Calculated properties

formula & symmetry & method & hyperbolic spectral bandwidth Δ(ħω) [eV] & mean imaginary part of the interband dielectric function from 800 to 2500 nm \\
\hline
Mn$_2$Ni$_4$Zn$_3$ & #164 & DFT (r2SCAN) & 0.00 & 20 \\